Calculated properties

At the TPSS level, Ti2CuAl2 (I4mm) (+2% biaxial strain in the (001) plane) shows a density of states N(E) averaged over approximately E$_F$ ± 0.2 eV of 0.653 states/eV per atom. At the r2SCAN level, La2OsRhSi4 (Amm2) (-1% uniaxial strain along [100]) shows a density of states N(E) averaged over approximately E$_F$ ± 0.2 eV of 0.397 states/eV per atom, an energy relative to the unstrained structure of 1.177 meV per atom and an axial stress under uniaxial loading (tensile positive) of -1.889 GPa.